Simulation summary

At the ωB97X-D3(BJ) level, gaseous PtMe2⁻ (doublet, anion of: dimethylplatinum) shows a Pt–C interatomic distance (central atom to ligand) of 2.070 Å and a C–Pt–C interatomic angle of 148 °.
At the ωB97X-D3(BJ) level, the gas-phase ligand exchange Pt(MeCp)(CH3)3 + SiH2I2 → Pt(MeCp)(CH3)2I + SiH2ICH3 shows a first reactant's reacting Pt–C bond length of 2.05 Å, a MBO of the reacting Pt–C bond in reactant 1 of 0.95, a Hirshfeld charge q_Pt in reactant 1 of 0.49 e, a length of the reacting Si–I bond in the second reactant of 2.41 Å, a Mayer bond order of the reacting Si-I bond in the second reactant of 1.18 and a Hirshfeld partial charge on the Si atom of the second reactant of 0.24 e.
At the ωB97X-D3(BJ) level, the gas-phase silylation Pt(CH3)2(cod) + Si2H6 → Pt(SiH3)(CH3)(cod) + SiH3CH3 (cod: 1,5-cyclooctadiene) shows a first reactant's reacting Pt–C bond length of 2.06 Å, a MBO of the reacting Pt–C bond in reactant 1 of 0.93, a Hirshfeld charge q_Pt in reactant 1 of 0.36 e, a d(Si–Si) of the reacting bond in the second reactant of 2.33 Å, a Mayer bond order for the Si-Si bond of the second reactant that undergoes reaction of 0.95 and a Hirshfeld atomic charge of Si at the reaction center in reactant 2 of 0.2 e.
According to ωB97X-D3(BJ), the transition state of the gas-phase protolysis Pt(MeCp)(CH3)3 + HCl → Pt(MeCp)(CH3)2Cl + CH4 (singlet path, step 1 of 2) has a d(Pt–C) for the bond broken by the reaction of 2.28 Å, a MBO of the Pt–C bond that breaks in the reaction of 0.54, a d(H–Cl) for the bond broken by the reaction of 1.88 Å, a MBO of the H–Cl bond that breaks in the reaction of 0.34, a distance between the Pt and Cl atoms that become bonded in the reaction of 3.35 Å and a Pt-Cl MBO (bond formed on reaction) of 0.16.
At the ωB97X-D3(BJ) level, the gas-phase ligand exchange Pt(MeCp)(CH3)3 + AlH(CH3)2 → PtH(MeCp)(CH3)2 + Al(CH3)3 shows a first reactant's reacting Pt–C bond length of 2.05 Å, a MBO of the reacting Pt–C bond in reactant 1 of 0.95, a Hirshfeld charge q_Pt in reactant 1 of 0.49 e, a length of the reacting Al–H bond in the second reactant of 1.59 Å, a Mayer bond order of the reacting Al-H bond in the second reactant of 0.94 and a Hirshfeld partial charge on the Al atom of the second reactant of 0.55 e.
According to ωB97X-D3(BJ), gaseous Pt(CO)2 (name: dicarbonylplatinum) has a Pt–C interatomic distance (central atom to ligand) of 1.916 Å and a C–Pt–C interatomic angle of 174 °.
According to ωB97X-D3(BJ), the product complex (PC) for Pt(CH<sub>2</sub>CHCH<sub>2</sub>)<sub>2</sub> + N<sub>2</sub>H<sub>4</sub> → Pt(CH<sub>2</sub>CHCH<sub>2</sub>)(NH<sub>2</sub>NH) + CH<sub>3</sub>CHCH<sub>2</sub> (protolysis, gas phase) (singlet) has a d(Pt–C) for the bond broken by the reaction of 2.18 Å, a MBO of the Pt–C bond that breaks in the reaction of 1.14, a d(H–N) for the bond broken by the reaction of 3.60 Å, a MBO of the H–N bond that breaks in the reaction of 0.00, a distance between the Pt and N atoms that become bonded in the reaction of 2.00 Å and a Pt-N MBO (bond formed on reaction) of 0.77.
According to ωB97X-D3(BJ), the product complex of the gas-phase ligand exchange Pt(CH3)2(cod) + AlH3 → PtH(CH3)(cod) + AlH2(CH3) (singlet; cod: 1,5-cyclooctadiene) has a d(Pt–C) for the bond broken by the reaction of 4.01 Å, a MBO of the Pt–C bond that breaks in the reaction of 0.00, a d(Al–H) for the bond broken by the reaction of 1.79 Å, a MBO of the Al–H bond that breaks in the reaction of 0.45, a distance between the Pt and H atoms that become bonded in the reaction of 1.77 Å and a Pt-H MBO (bond formed on reaction) of 0.47.
At the ωB97X-D3(BJ) level, the transition state of the gas-phase protolysis Pt(CH3)2(cod) + HCOOH → Pt(HCOO)(CH3)(cod) + CH4 (singlet path; cod: 1,5-cyclooctadiene) shows a breaking Pt–C bond length of 2.25 Å, a Mayer bond order of the breaking Pt–C bond of 0.50, a breaking H–O bond length of 1.41 Å, a Mayer bond order of the breaking H–O bond of 0.28, an interatomic distance R(Pt-O) of the incipient bond of 2.76 Å and a Mayer bond index for the forming Pt-O bond of 0.23.
According to ωB97X-D3(BJ), the TS of the protolysis Pt(CH<sub>2</sub>CHCH<sub>2</sub>)<sub>2</sub>(g) + HCl(g) → Pt(CH<sub>2</sub>CHCH<sub>2</sub>)Cl(g) + CH<sub>3</sub>CHCH<sub>2</sub>(g) (singlet path) has a breaking Pt–C bond length of 2.12 Å, a Mayer bond order of the breaking Pt–C bond of 1.41, a breaking H–Cl bond length of 1.82 Å, a Mayer bond order of the breaking H–Cl bond of 0.37, an interatomic distance R(Pt-Cl) of the incipient bond of 3.18 Å and a Mayer bond index for the forming Pt-Cl bond of 0.16.
At the ωB97X-D3(BJ) level, the gas-phase insertion Pt(MeCp)(CH3)3 + SiCl2 → Pt(SiCl2CH3)(MeCp)(CH3)2 shows a r(Pt···C) in the product (cleaved bond) of 3.60 Å, a Mayer bond order of the broken Pt-C bond in the product of 0.00, a length of the newly formed Pt–Si bond in the product of 2.26 Å, a Mayer bond order between the newly bonded Pt and Si atoms in the product of 0.93, a length of the newly formed Si–C bond in the product of 1.85 Å and a Mayer bond order between the newly bonded Si and C atoms in the product of 1.19.
According to ωB97X-D3(BJ), the transition state of the gas-phase ligand exchange Pt(MeCp)(CH3)3 + SiH2Cl2 → PtH(MeCp)(CH3)2 + SiHCl2CH3 (singlet path) has a breaking Pt–C bond length of 2.12 Å, a Mayer bond order of the breaking Pt–C bond of 0.81, a breaking Si–H bond length of 1.65 Å, a Mayer bond order of the breaking Si–H bond of 0.52, an interatomic distance R(Pt-H) of the incipient bond of 1.68 Å and a Mayer bond index for the forming Pt-H bond of 0.39.
At the ωB97X-D3(BJ) level, the gas-phase protolysis Pt(MeCp)(CH3)3 + HN(CH3)2 → Pt(N(CH3)2)(MeCp)(CH3)2 + CH4 shows a first reactant's reacting Pt–C bond length of 2.05 Å, a MBO of the reacting Pt–C bond in reactant 1 of 0.95, a Hirshfeld charge q_Pt in reactant 1 of 0.49 e, a length of the reacting H–N bond in the second reactant of 1.01 Å and a Mayer bond order of the reacting H-N bond in the second reactant of 0.98.
According to ωB97X-D3(BJ), the reactant complex of the gas-phase insertion Pt(CH3)3Cp + SiH2 → Pt(SiH2CH3)(CH3)2Cp (singlet) has a d(Pt–C) for the bond broken by the reaction of 2.07 Å, a MBO of the Pt–C bond that breaks in the reaction of 0.96, a distance between the Pt and Si atoms that become bonded in the reaction of 2.97 Å, a Pt-Si MBO (bond formed on reaction) of 0.24, a distance between the Si and C atoms that become bonded in the reaction of 3.02 Å and a Si-C MBO (bond formed on reaction) of 0.06.
According to ωB97X-D3(BJ), the gas-phase protolysis Pt(MeCp)(CH3)3 + CH3OH → Pt(CH3O)(MeCp)(CH3)2 + CH4 has a first reactant's reacting Pt–C bond length of 2.05 Å, a MBO of the reacting Pt–C bond in reactant 1 of 0.95, a Hirshfeld charge q_Pt in reactant 1 of 0.49 e, a length of the reacting H–O bond in the second reactant of 0.96 Å and a Mayer bond order of the reacting H-O bond in the second reactant of 0.98.
At the ωB97X-D3(BJ) level, the gas-phase insertion Pt(CH3)2(cod) + SiCl2 → Pt(SiCl2CH3)(CH3)(cod) (cod: 1,5-cyclooctadiene) shows a first reactant's reacting Pt–C bond length of 2.06 Å, a MBO of the reacting Pt–C bond in reactant 1 of 0.93 and a Hirshfeld charge q_Pt in reactant 1 of 0.36 e.
According to ωB97X-D3(BJ), the gas-phase insertion Pt(CH3)2(cod) + SiF2 → Pt(SiF2CH3)(CH3)(cod) (cod: 1,5-cyclooctadiene) has a r(Pt···C) in the product (cleaved bond) of 3.55 Å, a Mayer bond order of the broken Pt-C bond in the product of 0.00, a length of the newly formed Pt–Si bond in the product of 2.27 Å, a Mayer bond order between the newly bonded Pt and Si atoms in the product of 0.97, a length of the newly formed Si–C bond in the product of 1.86 Å and a Mayer bond order between the newly bonded Si and C atoms in the product of 1.12.
At the ωB97X-D3(BJ) level, the gas-phase silylation Pt(MeCp)(CH3)3 + SiH4 → Pt(SiH3)(CH3)3 + MeCpH (MeCpH: 1-methylcyclopentadiene) shows a first reactant's reacting Pt–C bond length of 2.31 Å, a MBO of the reacting Pt–C bond in reactant 1 of 1.36, a Hirshfeld charge q_Pt in reactant 1 of 0.49 e, a length of the reacting H–Si bond in the second reactant of 1.48 Å and a Mayer bond order of the reacting H-Si bond in the second reactant of 0.96.